Computed values

We ran DFT-PBEsol on monoclinic BaPbHf₂O₆ (Cm) (remark: doubtful: it relaxed to a cell whose proportions differ from the given one's by over 8%) and found that its average volume per atom is 14.4 Å^3/atom.
We ran PET-OMAD-S (machine-learned potential) on rhombohedral ScInGaAlO₆ (R3) ((0001) plane strained biaxially by -3%) and found that its average volume per atom is 10.1 Å^3/atom.
We ran SevenNet-0+D3(BJ) (machine-learned potential) on monoclinic GeSi₂N₄ (Pm) (uniaxially strained by -3% along [001]) and found that its average volume per atom is 10.9 Å^3/atom.
We ran DFT-PBE on Co2TiWO8 (Amm2) (remark: not the ground state) and found that its average volume per atom is 13.2 Å^3/atom.